{"compound": "amorphous InGaZnO₄ with 6.9 OH per 100 Å² of surface", "system": "reaction MoO2Cl2 → MoO2Cl* + Cl* at a full inhibitor layer of butanethiol (bound by BuSH + OH* → C4H9S* + H2O; 5.2 per nm²), less one molecule per cell,, supercell area 1.16 nm², p_gas = 10 Pa", "method": "transition-state theory on r²SCAN+rVV10", "remark": "not checked against measurements; from a constrained structure, not a true saddle; one patch of a glass that a learned potential made; the product can fall back, so it assumes a further step that takes 1 s; the slab has a lower form; the top may be a constrained point on the way into the layer; with estimated vibrations", "common logarithm of the net per-site reaction rate in s⁻¹ at 250 °C, competition from other reactions ignored": -3.1, "common logarithm of the net per-site reaction rate in s⁻¹ at 400 °C, competition from other reactions ignored": -5.3, "common logarithm of the net per-site reaction rate in s⁻¹ at 550 °C, competition from other reactions ignored": -6.7}
{"compound": "amorphous In-Ga mixed oxide with a molar In-to-Ga ratio of 1:5", "system": "Ga atom (bonded to 4 O; 3.11 Å from the defect) at interstitial H (charge -1; as H on metal; nearest metals Ga at 1.6 Å, Ga at 2.6 Å, Ga at 3.1 Å, Ga at 3.2 Å and Ga at 3.3 Å)", "method": "r²SCAN", "remark": "such values missed their lab check; a learned potential made the glass; usually not the lowest form at this charge", "C_Q(⁷¹Ga) [MHz]": -10.1, "quadrupolar asymmetry parameter η_Q": 0.27}
{"compound": "amorphous In-Zn mixed oxide with a molar In-to-Zn ratio of 2:1", "system": "O atom (bonded to 3 In at 2.03 to 2.13 Å), sample 1, generated by quenching, no defect introduced", "method": "r²SCAN with semicore states", "remark": "such values missed their lab check; a learned potential made the glass", "¹⁷O C_Q [MHz]": 3.75}
{"compound": "third transition state in the aqueous cleavage of the Si-Si bond of Si(SiH3)(OH)F-SiH3 (a cluster model of silicon) by OH⁻", "system": "3 further explicit waters, etchant at 1 mol/L, associative path; at this point: H transfer", "method": "B3LYP-D4/C-PCM", "d(Si–Si) for the bond to the leaving group [Å]": 4.157, "imaginary-mode frequency ν_i (magnitude) [cm⁻¹]": 761}
{"compound": "otherwise H-passivated 4H-SiC(0001) surface with bilayer-high steps", "system": "reaction SiCl4(g) → SiCl3* + Cl* (dissociative adsorption) at two neighbouring atoms of a step's edge (bare C and bare C), 2.62 nm² surface cell", "method": "r²SCAN+rVV10", "Si-C bond length of the newly formed bond in the product [Å]": 1.95, "Cl-C bond length of the newly formed bond in the product [Å]": 1.83}
{"compound": "wurtzite AlN with Ca on 4.17% of the cation sites and Ge on 4.17% of the cation sites", "system": "stress-free, one quasi-random Al44Ca2Ge2N48 cell, single domain", "method": "GGA-PBEsol", "remark": "not checked against measurements", "e33 [C m⁻²]": 1.55, "e31 [C m⁻²]": -0.61, "e15 [C m⁻²]": -0.36, "e31,f piezoelectric coefficient of a substrate-clamped film [C m⁻²]": -1.12}
{"compound": "P21/c HfO₂ with 6.25% of the cations replaced by Sc, charge-balanced by O vacancies at 1.56% site concentration", "system": "coherent with the (001) plane of the polar phase at -1% biaxial strain, in its own most stable orientation, one SQS supercell (Hf₃₀Sc₂O₆₃)", "method": "r²SCAN+rVV10", "crystal density [g/cm³]": 9.957, "effective frequency of the polar lattice vibrations [cm⁻¹]": 358}
{"compound": "gaseous MoH(cyclo[CH2CHCHCHCHCHCH])(OSiH3)(CO)2", "method": "ωB97X-D3(BJ)", "dipole moment [D]": 5.07}
{"compound": "gaseous HfCl4(PH3)⁻", "system": "doublet, anion of: tetrachloro(phosphine)hafnium", "method": "ωB97X-D3(BJ)", "maximum Hirshfeld atomic spin population for Cl": 0.07, "phosphine ligand Hirshfeld spin population": 0.23}
{"compound": "clean Mo(110) surface", "system": "Cl atom (in Cl4W; bonded to W, and to 3 Mo of the surface) of the adsorbed product of the step WCl5 → WCl4* + Cl*, surface coverage 0.89 nm⁻²", "method": "r²SCAN ΔSCF on r²SCAN+rVV10 geometries", "remark": "not checked against measurements; the product may have lower forms", "Cl 2p3/2 XPS chemical shift referenced to Cl bonded to H in the free HCl molecule after addition of the adsorbate-free surface's work function [eV]": -3.24, "Cl 2p3/2 binding-energy shift excluding final-state relaxation, relative to Cl bound to H in gaseous HCl and aligned to the vacuum level by adding the adsorbate-free work function [eV]": 1.10, "final-state contribution to the Cl 2p3/2 core-level shift relative to Cl bonded to H in gas-phase HCl, with the work function of the adsorbate-free surface added [eV]": -4.34}
{"compound": "amorphous WO₃ surface bearing 4.1 OH groups per square nanometer, a model of the native oxide on W metal", "system": "reaction [C5H13O2Si]* + Ru(tmm)(CO)3 → [C5H13O2Si]Ru(tmm)(CO)2* + CO (Ru(tmm)(CO)3 = tricarbonyl(trimethylenemethane)ruthenium) at a full inhibitor layer of trimethoxy(propyl)silane (bound by Si(nPr)(OMe)3 + H* → SiC5H13O2* + CH4O; 2.0 per nm²), 1.46 nm² supercell", "method": "rev-vdW-DF2//r²SCAN+rVV10", "remark": "not checked against measurements; one patch of a glass that a learned potential made", "reaction energy to the adsorbed products, relative to the separated reactants [eV]": 1.02, "reaction energy from the separated reactants to the separated products [eV]": 1.25}
{"compound": "oxygen vacancy (V_O) close to the interface between amorphous HfO₂ and amorphous InGaZn₄O₇", "system": "a-InGaZn₄O₇ side, 6.7 Å from interface 1, local coordination 2 Ga + 1 Zn", "method": "HSE", "remark": "one site in one model", "net spin magnetic moment in charge state 0 [Bohr magnetons]": 0.00, "d_min(Ga–Ga) across the vacancy, q = 0 [Å]": 2.45}
{"compound": "Ru(CH3C(O)CC(CH3)O) adsorbed on Ru/Si-terminated CsCl-type RuSi(110)", "method": "r²SCAN+rVV10//rev-vdW-DF2", "remark": "the same calculation in rev-vdW-DF2 missed its lab check", "ΔE_form (ref. Ru(s), CH₄(g), H₂O(g), H₂(g)) [eV]": 6.58}
{"compound": "Mo monomer on bare InP(110)", "method": "rev-vdW-DF2", "remark": "the same calculation in r2SCAN+rVV10 missed its lab check on metal adatoms; the adatom is metastable, as it's lower once it enters or rearranges the surface; it lies within the top layers, so is no ordinary adatom; functionals disagree on its spin", "E_ads (vs. isolated atom, negative = bound) [eV]": -3.809}
{"compound": "a W vacancy in a stack of amorphous Al2O3 between W(110) electrodes with 6.2 more O per nm²", "system": "in the electrode's outer plane at interface 1, at a site bonded to 2 O + 6 W, 8.8×10¹³ per cm²", "method": "r²SCAN", "remark": "one site in one model; includes a wider rearrangement of the stack; only its sign was checked against measurements", "change in electron barrier height, ΔΦ_B,n (positive = higher EWF) [eV]": 0.36}
{"compound": "Σ3 (112)[1-10] symmetric tilt grain boundary in fcc Cu", "method": "LAK + Landauer transport", "remark": "the same calculation in r2SCAN missed its lab check", "specific resistance [fΩ m²]": 0.109, "mean probability of electron backscattering at the interface [%]": 10.9, "areal Landauer conductance [×10¹⁵ S/m²]": 1.002}